Compound	Symmetry	Theory	Remark	E_f [eV per atom]	observed
YSb2	P4/nmm	GGA-PBEsol	-	-0.74	-
CaVIrGe2	I-4m2	SevenNet-l3i5 (machine-learned potential)	-	-0.50	-
Al2PAs	P4/mmm	PET-MAD-S 1.6 (machine-learned potential)	-	-0.31	-
hexagonal TaSi2	-	WC	doubtful: it includes the strain energy of another functional's geometry	-0.54	formation enthalpy -28 kcal/mol (C40)
Ti3Mo5	P4/mmm	r²SCAN	-	-0.12	-
Ni5Si3	Cmmm	RPA@PBEsol	doubtful: it includes the strain energy of another functional's geometry	-0.37	-
CSe2	P4_2/mnm	r²SCAN	doubtful: it includes the strain energy of another functional's geometry	0.64	-
Sr2MoRhO6	R-3	GGA-PBEsol	-	-2.23	-
Ir2NiCu2Al5	Cm	vdW-DF2	doubtful: it includes the strain energy of another functional's geometry	-0.50	-
Cd3SnSe3Te	Amm2	GGA-PBEsol	-	-0.40	-
GaB2As2Sb	Imm2	PET-OMat-S (machine-learned potential)	-	0.16	-
NaSrSb	P63/mmc	HSE	-	-0.87	-